Calculated properties

Crystal & Theory & Remark & ΔE$_{r}$ (each adsorbed species calculated separately) [eV] \\
\hline
surface reaction CHCHCHCCCHO(ads) + O(ads) → CHCHCHCCCO(ads) + OH(ads) on Ru(10$\bar{1}$1) & r2SCAN+rVV10//rev-vdW-DF2 & not checked against measurements & 0.62 \\
surface reaction MoO$_{2}$Cl$_{2}$(ads) + B(ads) → MoO$_{2}$Cl(ads) + BCl(ads) on Mo(111) & RPBE//rev-vdW-DF2 & this method puts whole depositions too far uphill & 0.01 \\